ordered AlP$_{0.5}$As$_{0.5}$ (No. 160) / GW (G₀W₀@PBEsol) / theoretical band gap 2.00 eV
MgHg5S3Se3 (P3m1) / PBE / theoretical band gap 0.00 eV
FeNbSe4 (P2/m) / LDA / theoretical band gap 0.00 eV
CaFe2O4 (Cmcm), +1% uniaxial strain along [001] / PBEsol / theoretical band gap 0.00 eV; vs experimental value: unstrained CaFe2O4 (orthorhombic, Pnma): band gap 1.9 eV